DFT results

r2SCAN+rVV10 predicts that Gd8CrTe13Cl [Cmc21] has an electronic density of states N(EF) with SO coupling of 0.05 per eV per atom.
r2SCAN+U gives TlCeIn2Cl6 [R3] a magnetic moment on the cerium atom of 0.99 μ_B.
r²SCAN predicts that K5Ni3N3 [P-62m] has a closest Ni–N contact distance of 1.72 Å and a closest K–N contact distance of 2.85 Å.
r2SCAN+rVV10 predicts that RbMnSb [P4/nmm] has a B/G ratio of 1.77, a longitudinal wave velocity of 3.09 km s⁻¹, a transverse acoustic velocity of 1.75 km s⁻¹, an average acoustic velocity of 1.95 km s⁻¹, a Debye temperature (ΘD) of 185 K and a κ_min of 0.37 W/m-K.
r²SCAN gives TmPdIn [P-62m] a real permittivity ε′ at 633 nm of -1.6 and an imaginary permittivity ε″ at 633 nm of 15.
r²SCAN predicts that Sc5Cu2Te [I4/mcm] has a wavelength of the dip in reflectivity of 430 nm and a reflectance at the dip minimum of 32 %.
r²SCAN predicts that Na2Sb2(C2O4)F6 [C2/c] has an O 2p PDOS per atom integrated over occupied states of 4.7, an O 2p-band center vs. VBM (occupied states) of -3.60 eV, a F 2p PDOS per atom integrated over occupied states of 5.6 and a F 2p-band center vs. VBM (occupied states) of -3.93 eV.
r²SCAN predicts that NpPt5Si [P4/mmm] has an unsigned on-site spin magnetic moment (Np, w/ SOC) of 2.85 μ_B.
r2SCAN+U+rVV10 predicts that VO2Te [C2/m] has a real permittivity ε′ at 633 nm of -7.6 and an imaginary permittivity ε″ at 633 nm of 4.9.
r2SCAN+rVV10 predicts that Li3InBr6 [C2/c] has a valence-band hole effective mass at an angle of 10° to c of 1.2 m₀, a b-axis hole effective mass of 2.8 m₀ and a m* of holes at 10° from the normal to (100) of 3.4 m₀.
r²SCAN gives Sr3CaRu2O9 [P21/c] a single-crystal elastic constant C44 of 71.0 GPa, a single-crystal elastic constant C55 of 70.9 GPa, a single-crystal elastic constant C66 of 76.8 GPa, a single-crystal elastic constant C15 of 3.6 GPa, a single-crystal elastic constant C25 of -17.8 GPa and a single-crystal elastic constant C35 of 10.2 GPa.
r2SCAN+rVV10 predicts that MgMnSb2S4Br2 [C2/m] has a mean combined spin moment of each Mn atom and the polarization it induces of 5 μ_B.
r²SCAN gives Pd2PtAu6 [C2/m] an enthalpy of formation of 0.0 eV/atom.
r²SCAN gives CdB2O2(OH)4 [C2/c] a volume of 8 A^3/atom.
r2SCAN+U shifted to the HSE06 gap predicts that CsCrF6 [R-3m] has an E_onset (direct absorption, α = 1/μm) of 4.31 eV, a calculated absorption edge offset above Eg of 1.45 eV, an E_onset (direct absorption, α = 10/μm) of 4.73 eV, a direct optical absorption coefficient α at λ = 589 nm of 0.00 per μm and an ideal PCE at 0.5 μm absorber thickness (direct transitions only) of 1.2 %.
HSE predicts that K3NaMgCl6 [R-3c] has a calculated Eg^dir of 6.70 eV and a bandgap calculated with spin–orbit coupling (SOC) of 6.62 eV.
r²SCAN predicts that the Mössbauer signal from 193Ir nuclei in Ir3In2S2 [R-3m] has an Ir isomer shift δ (vs. Ir metal) of -1.12 mm/s.
r²SCAN gives Mo3As7 [Im-3m] a nearest-neighbour As–As distance of 2.49 Å and a closest Mo–As contact distance of 2.59 Å.
r²SCAN predicts that ZrCo4Ga [F-43m] has an ωp of 3.41 eV, an RMS Fermi velocity of 1.98 ×10⁵ m/s, an interconnect figure of merit ρλ of 9.05 ×10⁻¹⁶ Ω m² and a degree of spin polarization of the current of -13 %.
r²SCAN gives SrSc(BO3)2 [R-3] an average partial charge on strontium by Bader partitioning of 1.70 e, an average partial charge on scandium by Bader partitioning of 2.18 e, an average partial charge on boron by Bader partitioning of 2.42 e and an average partial charge on oxygen by Bader partitioning of -1.45 e.
r2SCAN+rVV10 gives RbCaBr2Cl [P4/mbm] a single-crystal elastic constant C11 of 33.4 GPa, a single-crystal elastic constant C12 of 19.7 GPa, a single-crystal elastic constant C13 of 17.1 GPa, a single-crystal elastic constant C33 of 59.3 GPa, a single-crystal elastic constant C44 of 10.0 GPa and a single-crystal elastic constant C66 of 18.7 GPa.
r²SCAN gives Pt7CuGe2 [I4/mmm] an ε2^inter(3 eV) of 11 and an ε2^inter(5 eV) of 6.3.
r²SCAN predicts that V2IrPd [P4/mmm] has a closest V–Ir contact distance of 2.68 Å and a closest V–Pd contact distance of 2.68 Å.
r2SCAN+rVV10 predicts that KAsSeS [Cc] has an As quadrupolar coupling constant CQ (absolute value) of 160 MHz, a highest zero-field quadrupole resonance frequency of the As nuclei of 81.5 MHz, a selenium electric field gradient (Vzz) of -39.9 ×10²¹ V/m², an asymmetry parameter η of the Se EFG tensor of 0.51, a sulfur electric field gradient (Vzz) of 17.7 ×10²¹ V/m² and an asymmetry parameter η of the S EFG tensor of 0.07.
r2SCAN+rVV10 predicts that C10H18O2 [P21] has a C 2p PDOS per atom integrated over occupied states of 3.0, a C 2p-band center vs. VBM (occupied states) of -4.20 eV, a H 1s PDOS per atom integrated over occupied states of 0.7, a H 1s-band center vs. VBM (occupied states) of -4.57 eV, an O 2p PDOS per atom integrated over occupied states of 4.7 and an O 2p-band center vs. VBM (occupied states) of -3.22 eV.
r²SCAN predicts that ZrTiCN [R3m] has a Zr 4d PDOS per atom integrated over occupied states of 2.6, a band center ε_4d − EF of occupied Zr states of -4.16 eV, a Ti 3d PDOS per atom integrated over occupied states of 2.5, a band center ε_3d − EF of occupied Ti states of -3.61 eV, a C 2p PDOS per atom integrated over occupied states of 3.4 and a band center ε_2p − EF of occupied C states of -3.47 eV.
r²SCAN gives Ca3Au4Al7 [C2/m] a partial DOS of Ca 3d states at EF per eV and Ca atom of 0.42, a partial DOS of Au 5d states at EF per eV and Au atom of 0.068 and a partial DOS of Al 3p states at EF per eV and Al atom of 0.35.
r2SCAN+rVV10 predicts that KBN2H6 [P21] has a single-crystal elastic constant C11 of 42.5 GPa, a single-crystal elastic constant C12 of 13.7 GPa, a single-crystal elastic constant C13 of 10.8 GPa, a single-crystal elastic constant C22 of 37.2 GPa, a single-crystal elastic constant C23 of 16.6 GPa and a single-crystal elastic constant C33 of 18.1 GPa.
r2SCAN+SOC gives Cs2TlYBr6 [P21/c] a spin-splitting energy ΔE (VB) of 0.00 meV, a valence-band spin-splitting constant of 0.00 eV Å, a conduction-band spin splitting of 0.00 meV and a CB spin-splitting coefficient α of 0.00 eV Å.
r²SCAN gives Sr3Au2Ga4 [C2/m] a single-crystal elastic constant C46 of -2.9 GPa.
r²SCAN predicts that NiPt3 [P-6m2] has a magnetic moment on the nickel atom of 1.13 μ_B.
r²SCAN gives Ba2Pt3ZnSn4 [P-4m2] a mean Bader basin volume V_Bader of Ba of 25.8 Å^3, a mean Bader basin volume V_Bader of Pt of 27.6 Å^3, a mean Bader basin volume V_Bader of Zn of 18.4 Å^3 and a mean Bader basin volume V_Bader of Sn of 22.9 Å^3.